Computed values

Within DFT (r2SCAN), orthorhombic Ca7Zn4Ge6 (space group #65) is found to have a shear modulus μ of 36 GPa and an elastic modulus of 87 GPa. Within DFT (r2SCAN), hexagonal HfTi12 (space group #176) is found to have an E_f of 0.02 eV atom⁻¹.